DFT results

| compound | system | theory | remark | result |
|---|---|---|---|---|
| amorphous InGaZnO4 of low density (5.24 g/cm³) | O atom (bonded to 1 In, 1 Ga and 2 Zn; 3.31 Å from the defect) at interstitial H (charge +1; as a hydroxyl; nearest metals Ga at 2.5 Å, Zn at 2.5 Å, Zn at 2.9 Å, In at 3.1 Å and In at 3.4 Å) | LAK on r2SCAN geometries | such values missed their lab check; a learned potential made the glass | ¹⁷O quadrupolar coupling constant C_Q 2.52 MHz |
| methylated amorphous SiO2 as a model for SiOCH, with 2.8 Si–CH3 nm⁻² and 1.4 OH nm⁻² | bis(ethylcyclopentadienyl)ruthenium adsorbed on a full inhibitor layer of benzoic acid (bound by PhCOOH + OH* → C7H5O2* + H2O; 0.7 per nm²), 10 Pa gas pressure, 1.45 nm² cell | transition-state theory on optB88-vdW//r2SCAN+rVV10 | not checked against measurements; one patch of a glass that a learned potential made; the slab may have a lower form; with estimated vibrations | log10 θeq of the intact molecule at 250 °C, neglecting reactions -4.5 |